Computed values

Crystal  Case  Method  Average beryllium bond length within a domain [Å]  avg. Be bond length, DW region [Å]  Average Be bond length at the saddle point of domain-wall motion [Å]
wurtzite BeO, 180° domain wall, (31-40) wall plane  an IDB* with a kink every 3½ cells, whose step moves those kinks, at +2% biaxial strain across the polar axis  r²SCAN+rVV10  1.661  1.656  1.653